PBE0 gives Mg$_{4}$ZnSSe$_{4}$ [R3m] a theoretical direct gap E$_{g}$,dir of 3.736 eV.
PET-OMat-S (machine-learned potential) gives ordered In$_{0.8}$Ga$_{0.2}$Sb [R3m] a formation energy of -0.11 eV per atom.